DFT results

amorphous InGaZnO4 generated with a cooling rate of 270 K/ps, O atom (bonded to 3 In; 2.87 Å from the defect) at an O vacancy holding one H (charge +1; as H on metal; the missing O was bonded to 1 In, 1 Ga and 2 Zn; nearest metals Ga at 1.9 Å, Zn at 2.4 Å, Zn at 2.5 Å, In at 2.8 Å and Ga at 3.3 Å) | DFT-r2SCAN (remark: not checked against measurements; a learned potential made the glass; without the cell's charged background, about 0.2 eV higher per unit of positive charge; with the core hole its sign may differ) | initial-state contribution to the O 1s binding energy shift from the average over O atoms in the defect-free film: -0.43 eV | initial-state ΔBE(O 1s) vs. the same atom without the defect: 0.20 eV
non-crystalline In-Ga oxide of metal composition In:Ga = 1:2, O atom (bonded to 1 In and 2 Ga; 3.13 Å from the defect) at an O vacancy (charge 0; the missing O was bonded to 1 In and 2 Ga; nearest metals Ga at 1.6 Å, Ga at 1.7 Å, In at 2.2 Å, In at 3.3 Å and Ga at 3.5 Å) | DFT-r2SCAN (remark: such values missed their lab check; a learned potential made the glass) | C_Q (e²qQ/h) of ¹⁷O: 4.63 MHz | EFG asymmetry parameter η: 0.69
a Si dangling bond (backed by two Ge and one O) near the interface of HfO2/SiO2 on Si0.75Ge0.25(001) strained to Si, 0.4 Å into the Si0.75Ge0.25 from interface 4, the lower (001) face of Si0.75Ge0.25 against SiO2, total charge 0, reaction: Si• + H2 → Si-H + H | r²SCAN+rVV10 (remark: one path at one site in one model; the released atom ends up bonded, not free; the same calculation in HSE06 missed its lab check) | IS energy referenced to the separated reactants, neutral dangling bond and gas-phase H2: -0.28 eV | saddle-point energy relative to the neutral dangling bond and H2 at infinite separation: 0.71 eV | reaction energy ΔEr with non-interacting reactants and non-interacting products: 0.99 eV
SiHI2* on Ni/Si-terminated NiSi(111) with Si* preadsorbed at 2.6 nm⁻², surface cell area 1.16 nm² | r²SCAN+rVV10//rev-vdW-DF2 (remark: the same calculation in rev-vdW-DF2 missed its lab check on clean surfaces) | E_f [HI(g)/SiH4(g)/H2(g) reference]: -2.44 eV
AlN (P6_3mc), ordered substitutional alloy with Y occupying 1/2 of the Al sites, WZ, AlYN2 cell, P3m1, net charge 0, full Y (0001) planes, pure shear on the (10-10)[-12-10] slip system, other σij relaxed | DFT-PBEsol (remark: not checked against measurements; earlier instabilities weren't tested) | ideal shear strength τ_max (first peak of true stress vs. strain): 5.18 GPa | γ_eng at τ_peak: 15.8 % | solute-induced relative change in the ideal shear strength (ISS) of the host: -69.1 %
RhSi (Pnma), Rh self-interstitial | DFT-PBEsol (remark: the same calculation in r2SCAN missed its lab check on diffusion in compounds) | migration energy along the b axis: 0.93 eV | b-axis diffusion activation energy, E_f + Em, stoichiometric crystal at 300 °C: 4.03 eV
indium-doped wurtzite Al0.83Sc0.17N (4.17% of cation sites), zero stress, single Al38Sc8In2N48 SQS, homogeneous polarization switching via the nonpolar h-BN-like phase | r²SCAN+rVV10 (remark: not checked against measurements) | energy barrier to polarisation reversal, ΔEb: 177.5 meV per formula unit | ΔE(reversed − initial), same dopant site occupancy: 0.8 meV per formula unit | half the switched polarization along c: 123.7 μC/cm2
HfCp2Me2 adsorbed on bare β-Mo2N(001), non-dissociative adsorption, θ = 0.69 nm⁻² | r²SCAN+rVV10 (remark: this method missed its lab check; partly dissociated, with a bond stretched by over 18%; the surface is metastable, as it has a lower form) | energy of adsorption, negative when adsorption is favorable: -2.53 eV
zinc blende GaAs (F-43m), Cr-for-Ga substitution, spin magnetic moments of 2 and 3 μB in charge states +1 and 0, respectively | HISS (remark: may be a broken-symmetry spin state; this method missed its lab check) | charge-state transition level (1+/0) referenced to the VBM: 0.02 eV | charge-state transition level (1+/0) under the CBM: 1.70 eV [measured: GaAs (F-43m): defect level above the valence band = 0.4 eV (for Cr, donor, substitutional, absorption photoionization)]
glassy Si4O5N2, one He atom, at one cell's limiting aperture, a ring window of 7 Si, 1 N and 6 O atoms, centered 1.94 Å from the closest atom of the undeformed glass, nearest contact He–O 2.20 Å | transition-state theory on r²SCAN+rVV10 (remark: not checked against measurements; a learned potential made the glass; uncertain by an order of magnitude or more; a real film may be far more permeable) | decimal logarithm of the permeability P (mol m⁻¹ s⁻¹ Pa⁻¹) of that simulation cell in the dilute-gas limit at 25 °C: -24.1 | decimal logarithm of the permeability P (mol m⁻¹ s⁻¹ Pa⁻¹) of that simulation cell in the dilute-gas limit at 200 °C: -20.1 | decimal logarithm of the permeability P (mol m⁻¹ s⁻¹ Pa⁻¹) of that simulation cell in the dilute-gas limit at 400 °C: -18.0 | decimal logarithm of the permeability P (mol m⁻¹ s⁻¹ Pa⁻¹) of that simulation cell in the dilute-gas limit at 900 °C: -16.0
gaseous MnH(CO)3, name: tricarbonylhydridomanganese | binary-encounter-Bethe (BEB) theory on Hartree-Fock orbitals with an ωB97M-V threshold (remark: not checked against measurements; Hartree-Fock's electronic state may differ from DFT's; a ground state's spin is unsure) | σ_max (total electron-impact ionization): 11.1 Å² | electron energy at which the ionization cross section peaks: 96 eV
substitutional P on Ni sites at the Σ3 (112)[1-10] STGB in CsCl-structured NiAl, segregant areal density 1.24 nm^-2 | DFT-r2SCAN (remark: not checked against measurements) | segregation energy at the most favourable site relative to the corresponding bulk NiAl site, negative if bound: -0.80 eV
La7Ni16 (I-42m), r2SCAN-optimized geometry | PBEsol + Boltzmann transport with a constant mean free path (remark: the same calculation in r2SCAN missed its lab check) | apparent carrier concentration from the magnitude of the mean Hall coefficient at 295 K: 2.31 ×10²² cm⁻³ | μ_Hall/ℓ (T = 295 K, MFP ℓ in nm): 0.828 cm²/Vs
isolated system of one neutral technetium atom and one neutral rhodium atom, lowest state identified, spin-unrestricted SCF | scalar-relativistic r²SCAN | number of unpaired electrons (nα − nβ) at r = 0.9 Å: 4 | number of unpaired electrons (nα − nβ) at r = 1 Å: 4 | number of unpaired electrons (nα − nβ) at r = 1.1 Å: 2 | number of unpaired electrons (nα − nβ) at r = 1.2 Å: 2 | number of unpaired electrons (nα − nβ) at r = 1.3 Å: 2 | number of unpaired electrons (nα − nβ) at r = 1.8 Å: 4
non-crystalline In-Zn oxide of metal composition In:Zn = 1:5, Zn atom (bonded to 4 O; to 5 O without the defect; 2.58 Å from the defect) at interstitial H (charge -1; as a hydroxyl; nearest metals Zn at 2.3 Å, Zn at 2.3 Å, Zn at 2.6 Å, Zn at 2.7 Å and Zn at 2.9 Å) | DFT-r2SCAN (remark: not checked against measurements; a learned potential made the glass; it may ionize in a larger cell; metals trap two of the electrons, and in HSE06 such forms are almost never as stable as charge +1; without the cell's charged background, about 0.2 eV higher per unit of positive charge; with the core hole its sign may differ) | initial-state contribution to the Zn 1s binding energy shift from the average over Zn atoms in the defect-free film: -0.45 eV | initial-state ΔBE(Zn 1s) vs. the same atom without the defect: -0.26 eV
gaseous SiFClBr, name: bromochlorofluorosilyl radical | ωB97X-D3(BJ) | d(Si–F): 1.594 Å | d(Si–Cl): 2.038 Å | d(Si–Br): 2.201 Å | Br-Si-Cl bond angle: 110 degrees | Br-Si-F bond angle: 108 degrees | Cl-Si-F bond angle: 108 degrees